Simulation summary

| Crystal | Symmetry | Method | Remark | Enthalpy of formation [eV/atom] |
|---|---|---|---|---|
| PbGeSbAs | R3m | DFT (LDA) | - | 0.12 |
| GeTiO3 | Amm2 | MS2 | doubtful: it includes the strain energy of another functional's geometry | -2.21 |
| LiLaI4 | Pmc21 | PET-MAD-S 1.6 (machine-learned potential) | - | -1.75 |
| WNb | Pm-3m | WC | - | -0.05 |